DFT results

Within DFT (r2SCAN), Ni2B in No. 225 is found to have a net magnetic moment μ of 0.00 μB/atom. Hf2C in No. 166 was studied in DFT (r2SCAN), where its net magnetic moment μ equals 0.00 μB/atom. Within r2SCAN+U, Mn2SiO6 in P42/mnm is found to have a net magnetic moment μ of 0.00 μB/atom. BaPd3Si5 in No. 198 was studied in DFT (r2SCAN), where its net magnetic moment μ equals 0.00 μB/atom. Cu3ScO3 in Pnna was studied in DFT (r2SCAN), where its net magnetic moment μ equals 0.00 μB/atom. Co3Pd2O7 in No. 143 was studied in DFT (r2SCAN), where its net magnetic moment μ equals 0.09 μB/atom. CuZrSbO5 in No. 14 was studied in r2SCAN+rVV10, where its net magnetic moment μ equals 0.00 μB/atom. B3C10N3 in No. 8 was studied in DFT (r2SCAN), where its net magnetic moment μ equals 0.00 μB/atom. SrLaAl in P2/m was studied in DFT (r2SCAN), where its net magnetic moment μ equals 0.00 μB/atom. Within DFT (r2SCAN), TmSc3O6 in F-43m (remark: 4f moments left out) is found to have a net magnetic moment μ of 0.00 μB/atom. (N3S4)(NO3) in No. 14 was studied in HSE06+D3, where its net magnetic moment μ equals 0.00 μB/atom. Within DFT (r2SCAN), Li7PS2 in No. 148 is found to have a net magnetic moment μ of 0.00 μB/atom. Within DFT (r2SCAN), Co2Al2S5 in No. 5 (remark: the magnetic order is undecided) is found to have a net magnetic moment μ of 0.33 μB/atom. FePd2Be3 in No. 123 was studied in DFT (PBEsol) (remark: the magnetic order is undecided), where its net magnetic moment μ equals 0.00 μB/atom. Within r2SCAN+rVV10, PbPtS3 in Pnma is found to have a net magnetic moment μ of 0.00 μB/atom. Within DFT (r2SCAN), Nb3V2Te4 in No. 8 is found to have a net magnetic moment μ of 0.00 μB/atom.